Simulation summary

monocalcium gallate (Pna2₁), 600 K / DFT (r2SCAN) / lattice thermal conductivity (a) 1.3 W/(m K) / lattice thermal conductivity (b) 1.3 W/(m K) / lattice thermal conductivity (c) 1.6 W/(m K)
Ba₂Fe₃O₈ (P1̄), 600 K / r2SCAN+U / lattice thermal conductivity 1.9 W/(m K) / isotopically pure lattice thermal conductivity 1.9 W/(m K) / lattice thermal conductivity in 100 nm grains 1.7 W/(m K) / lattice thermal diffusivity 0.68 mm²/s / isochoric heat capacity 2.76 MJ/(m³ K) / heat capacity weighted anharmonic linewidth percent of frequency 6.7
Y₂CuP₂O (C2/m), 600 K / DFT (r2SCAN) / lattice thermal conductivity (a) 1.6 W/(m K) / lattice thermal conductivity (b) 2.1 W/(m K) / lattice thermal conductivity (c) 1.5 W/(m K)
vanadyl arsenate (P2₁/c), 600 K / r2SCAN+rVV10 / lattice thermal conductivity 3.5 W/(m K) / isotopically pure lattice thermal conductivity 3.5 W/(m K) / lattice thermal conductivity in 100 nm grains 3.0 W/(m K) / lattice thermal diffusivity 1.1 mm²/s / isochoric heat capacity 3.14 MJ/(m³ K) / heat capacity weighted anharmonic linewidth percent of frequency 3.7